Computed values

Within LDA, Bi₄SeSTe₄ (space group C2/m) (C2/m-ordered, unlike-pair fraction 100%) (remark: doubtful: it includes the strain energy of another functional's geometry) is found to have an energy relative to the Pm order of 0.045 meV/atom.

Within PBEsol+D3, Ga4TeSe3 (space group Cm) (remark: doubtful: it includes the strain energy of another functional's geometry) is found to have an energy relative to the Pm order of -0.799 meV/atom.

Within HISS, Pb₃GeSe₄ (space group Pm) (P1 site ordering) (remark: doubtful: it includes the strain energy of another functional's geometry) is found to have an energy relative to the Pm order of -0.029 meV/atom.

Within LDA, vanadium molybdenum boride (VMo₃B₄) (space group P-1) (remark: doubtful: it includes the strain energy of another functional's geometry) is found to have an energy relative to the Pm order of 5.103 meV/atom.

Within r²SCAN+D3(BJ)-ATM, molybdenum tungsten telluride (MoW₃Te₈) (space group P-1) (remark: doubtful: it includes the strain energy of another functional's geometry) is found to have an energy relative to the Pm order of -0.185 meV/atom.

Co₂Cu₂In₂BiSb (space group P1) (P1-ordered, unlike-pair fraction 50%) was studied in r²SCAN+rVV10 (remark: doubtful: it includes the strain energy of another functional's geometry), where its energy relative to the Pm order equals -4.413 meV/atom.

MgZnO2 (space group Pmn21) was studied in PBEsol, where its energy relative to the Pm order equals 0.706 meV/atom.

AlIn3S4 (space group C2/m) (Cm order with 50% unlike pairs) was studied in HSE06 (remark: doubtful: it includes the strain energy of another functional's geometry), where its energy relative to the Pm order equals -17.16 meV/atom.

lead cadmium sulfide (PbCd₃S₄) (space group Cm) was studied in HSE06, where its energy relative to the Pm order equals 0.967 meV/atom.

hafnium titanium rhodium silicide (Hf₃TiRh₄Si₄) (space group P-1) was studied in HSE12 (remark: doubtful: it includes the strain energy of another functional's geometry), where its energy relative to the Pm order equals 0.068 meV/atom.

Within HSE06, Li₂C₂N₂SeS (space group P1) (P1-ordered, unlike-pair fraction 56%) is found to have an energy relative to the Pm order of -0.257 meV/atom.

Within r²SCAN+rVV10, Sc3RhGaAl2SnGe (space group Ima2) (remark: doubtful: it includes the strain energy of another functional's geometry) is found to have an energy relative to the Pm order of 1.762 meV/atom.

Within PBEsol, RhNiSi₃Ge (space group P2/m) is found to have an energy relative to the Pm order of 11.52 meV/atom.

Within HSE06, hafnium zirconium oxide (Hf₃ZrO₈) (space group Cm) is found to have an energy relative to the Pm order of -0.119 meV/atom.

BaSrH₂Br₄ (space group P1) (P1-ordered, unlike-pair fraction 58%) was studied in PET-OMat-S (machine-learned potential), where its energy relative to the Pm order equals 3.699 meV/atom.

Within r2SCAN, Ba₂SrCaSe₃S (space group C2/m) (C2/m-ordered, unlike-pair fraction 42%) is found to have an energy relative to the Pm order of -0.044 meV/atom.

Within HSE06, SrCa₃SiGe (space group Pmc2₁) (remark: doubtful: it includes the strain energy of another functional's geometry) is found to have an energy relative to the Pm order of 0.454 meV/atom.

Within PBEsol, Na₂MgZrSeS₃ (space group C2/m) (C2/m-ordered, unlike-pair fraction 44%) is found to have an energy relative to the Pm order of 0.266 meV/atom.

Within HSE06, Mg2ZnHgTe4 (space group Aem2) is found to have an energy relative to the Pm order of 0.436 meV/atom.

Within vdW-DF3-opt1, InBiSb₂S₃Te₃ (space group Cm) (Cm-ordered, unlike-pair fraction 100%) (remark: doubtful: it includes the strain energy of another functional's geometry) is found to have an energy relative to the Pm order of -5.014 meV/atom.

Within r²SCANh, In₃GaTeSe₂S (space group Cm) (Cm-ordered, unlike-pair fraction 50%) (remark: doubtful: it includes the strain energy of another functional's geometry) is found to have an energy relative to the Pm order of 6.091 meV/atom.

Within PBEsol, Ba₂Pd₂SeS₃ (space group C2) is found to have an energy relative to the Pm order of -1.919 meV/atom.

NaLa₂TlSe₃S (space group P1) was studied in TPSSh (remark: doubtful: it includes the strain energy of another functional's geometry), where its energy relative to the Pm order equals 3.786 meV/atom.

AcLaTl2Te3Se (space group Cm) (Cm order with 50% unlike pairs) was studied in HSE06, where its energy relative to the Pm order equals 4.345 meV/atom.